Calculations on a (110) slab of half-Heusler HfPtGe (slab thickness = 4.3 Å) with GGA-PBEsol yield an ionization energy of 4.2 eV. With GGA-PBE, we obtain for the (11-20) surface of Zn2SeTe in R3m (6.3 Å film) an ionization energy of 5.5 eV.